First-principles data

formula	space group	functional	result
ScAgInSn	Pmmm	DFT-r2SCAN	n(In 5p) per atom summed over filled states 2.3; normalized first moment of the occupied In 5p projected density of states about EF -3.47 eV; n(Sn 5s) per atom summed over filled states 1.4; normalized first moment of the occupied Sn 5s projected density of states about EF -7.65 eV; n(Sn 5p) per atom summed over filled states 2.9; normalized first moment of the occupied Sn 5p projected density of states about EF -3.20 eV
Na3K2RbBr6	No. 12	DFT-HSE06	theoretical direct band gap 5.47 eV; theoretical band gap with SOC 5.29 eV; theoretical smallest same-k valence-to-conduction gap with SOC 5.29 eV
Ga2AgLa	No. 62	DFT-r2SCAN	imaginary part of the dielectric constant due to interband transitions at 0.5 eV 29; imaginary part of the dielectric constant due to interband transitions at 0.75 eV 44; imaginary part of the dielectric constant due to interband transitions at 1 eV 44; imaginary part of the dielectric constant due to interband transitions at 1.25 eV 35; imaginary part of the dielectric constant due to interband transitions at 1.5 eV 36; imaginary part of the dielectric constant due to interband transitions at 2 eV 31
GaBaSb	No. 156	r2SCAN+rVV10	G 22.8 GPa; Young's modulus 57.3 GPa; Poisson's ratio σ 0.26; crystallographic density Dx 5.73 g cm⁻³; bulk modulus 39.6 GPa; universal anisotropy factor AU 2.1
ScIrGe	P4/nmm	DFT-r2SCAN	density of states at the Fermi level 0.30 per eV per atom
Ga2CoTeO8	No. 65	r2SCAN+U	electron effective mass along b 7.0 m_e; a-axis electron effective mass 7.7 m_e
RhBaSi2	No. 63	DFT-r2SCAN	C_abs/V of a small sphere in water (400–700 nm) 21 μm²/μm³; C_abs/V of a small sphere in water (700–1350 nm) 7.7 μm²/μm³
Sn3Pt4MnBa2	No. 115	DFT-r2SCAN	average QTAIM charge of Ba 1.31 e; average QTAIM charge of Mn 0.80 e; average QTAIM charge of Pt -1.24 e; average QTAIM charge of Sn 0.51 e
Ni4CoMo	No. 12	DFT-r2SCAN	saturation magnetic polarisation Js 0.55 T; spin polarization of the density of states at the Fermi level -49 %
NiTbGe3	No. 65	DFT-r2SCAN	G 70.6 GPa; Young's modulus 174 GPa; Poisson's ratio σ 0.23; crystallographic density Dx 8.10 g cm⁻³; bulk modulus 106 GPa; universal anisotropy factor AU 0.16
Ru6Nb5Zr	No. 10	DFT-r2SCAN	plasma energy ħω_p 3.65 eV; rms Fermi velocity ⟨v_F²⟩^(1/2) 3.76 ×10⁵ m/s; ρ0 × λ 15.6 ×10⁻¹⁶ Ω m²; minimum plasma frequency 3.19 eV; maximum plasma energy ħω_p 3.92 eV; figure of merit ρλ along the optimal transport axis 13.2 ×10⁻¹⁶ Ω m²
Y4PS3	Pm-3m	DFT-r2SCAN	average QTAIM charge of Y 1.77 e; average QTAIM charge of P -2.05 e; average QTAIM charge of S -1.68 e
C22H16N2	No. 2	r2SCAN+rVV10	hole effective mass at 18° from [101] 1.5 m_e; hole effective mass at 15° from [10−1] 3.4 m_e; mh* (17° from b*) 8.7 m_e
PtPd2Ni4	No. 65	DFT-r2SCAN	net spin moment 0.57 μB/atom
Ti2Y2Ge2C	No. 139	DFT-r2SCAN	n(Ge 4p) per atom summed over filled states 3.2; normalized first moment of the occupied Ge 4p projected density of states about EF -2.60 eV; n(C 2p) per atom summed over filled states 3.3; normalized first moment of the occupied C 2p projected density of states about EF -3.50 eV
Al10Co2Y	No. 63	DFT-r2SCAN	imaginary part of the dielectric constant due to interband transitions at 0.5 eV 75; imaginary part of the dielectric constant due to interband transitions at 0.75 eV 59; imaginary part of the dielectric constant due to interband transitions at 1 eV 50; imaginary part of the dielectric constant due to interband transitions at 1.25 eV 39; imaginary part of the dielectric constant due to interband transitions at 1.5 eV 37; imaginary part of the dielectric constant due to interband transitions at 2 eV 34